HSE gives the potassium indium titanium chloride KIn2TiCl6 (R3, No. 146) (-3% uniaxial strain along [1-100], other dimensions held) a highest spin moment of any atom of 0.886 Bohr magnetons.

HSE gives the vanadium molybdenum tantalum selenide VMo2TaSe8 (P3m1, No. 156) (+1.5% uniaxial strain along [11-20]) a highest spin moment of any atom of 1.326 Bohr magnetons.